Calculated properties

ordered Cs0.5Rb0.5Br in P4/mmm, no. 123, (4,4) superlattice | r²SCAN (remark: doubtful: the result may have an error that comes from the set-up or the analysis) | mh* (harmonic average over directions) 4.439 m_e